Computed values

optB88-vdW//r2SCAN+rVV10 predicts that the reaction MoCl5 → MoCl4* + Cl* on monoclinic HfO2(001) after amination to coverages of 3.8 nm⁻² bridging NH2 and 3.8 nm⁻² bridging OH (1.06 nm² of surface per supercell) (remark: r2SCAN+rVV10 missed its lab check on barriers; a higher saddle may lie on the way; an unconfirmed saddle; the adsorbed molecule has a nearly broken bond; the saddle may be that of another motion; the slab has a lower form) has a surface reaction barrier starting from the adsorbed state of 0.10 eV.
transition-state theory on rev-vdW-DF2//r2SCAN+rVV10 predicts that the reaction HfCl4 → HfCl3* + Cl* at a full inhibitor layer of phenylphosphonic acid (bound by PhPO3H2 → PC6H6O3* + ½ H2; 2.0 per nm²) on bare W(110) (1.48 nm² cell, gas at 10 Pa) (remark: not checked against measurements; with estimated vibrations) has a log k (base 10, k in s⁻¹) for the surface reaction from the adsorbed state at 250 °C of 6.2.
transition-state theory on r2SCAN+rVV10 predicts that the reaction Mo(CO)6 → Mo(CO)5* + CO* at a full inhibitor layer of benzotriazole (bound by benzotriazole → C6H4N3* + ½ H2; 5.0 per nm²) on pristine (100) surface of TiN (A = 1.78 nm², P = 10 Pa) (remark: not checked against measurements; from a constrained structure, not a true saddle; the final products' energy is unknown; with estimated vibrations) has a log10 of net reaction events per site per second at 150 °C, disregarding competing reactions of -85.5, a log10 of net reaction events per site per second at 250 °C, disregarding competing reactions of -69.6 and a log10 of net reaction events per site per second at 350 °C, disregarding competing reactions of -58.7.
transition-state theory on optB88-vdW//r2SCAN+rVV10 predicts that the reaction Ru(EtCp)2 → C14H17Ru* + H* (by C-H scission; Ru(EtCp)2 = bis(ethylcyclopentadienyl)ruthenium) on bare Cu(100) (1.01 nm² cell, gas at 10 Pa) (remark: r2SCAN+rVV10 missed its lab check on sticking probabilities; crowded by its periodic images) has an activation energy for reaction out of the adsorbed state from the Arrhenius equation at 250 °C of 0.99 eV and a log k (base 10, k in s⁻¹) for the surface reaction from the adsorbed state at 250 °C of 3.0.
optB88-vdW//r2SCAN+rVV10 gives tetrakis(dimethylamido)hafnium adsorbed on a full inhibitor layer of (dimethylamino)dimethyl(octyl)silane (bound by SiMe2(nOct)(NMe2) + H* → SiC10H23* + C2H7N; 2.8 per nm²), less one molecule per cell, on OH-terminated amorphous SiO2 (4.1 OH nm⁻²) (1.45 nm² of surface per supercell) (remark: not checked against measurements; a better pose may have been missed; one patch of a glass that a learned potential made; the reference layer relaxed to a lower form; the slab has a lower form) an energy change on adsorption of the intact molecule (negative if bound) of -1.16 eV.